Simulation summary

Within r2SCAN with HSE06 band edges, zinc replacing silicon in zircon (ZrSiO4) (in the growth that favours it most, with chemical potentials relative to the elements of -2.18 eV for Zn and -7.11 eV for Si) (remark: not checked against measurements) is found to have a charge-state -2 formation energy (EF at the VB maximum) of 7.87 eV and a midgap formation energy of 1.42 eV.